Calculated properties

[PBE] calcite-type chromium borate: shear elastic modulus = 111.4 GPa, Young's modulus E = 280 GPa